| compound | space group | case | functional | computed widest gap near the Fermi level [eV] | computed gap between filled and empty levels [eV] | experiment |
|---|---|---|---|---|---|---|
| InGaAl4P4As2 | C2 | point defect Ge_As, 1 out of 6 | r2SCAN+D3(BJ)-ATM | 1.382 | 0.000 | - |
| InAlN2 | R3m | point defect Si_In, 1 out of 7 | PBEsol | 1.231 | 0.000 | Al0.5In0.5N (alloy, wurtzite, P63mc): optical gap = 2.56 eV (film, sputtered on sapphire, degenerate n-type 10^20-10^21 cm-3, Burstein-Moss shifted) |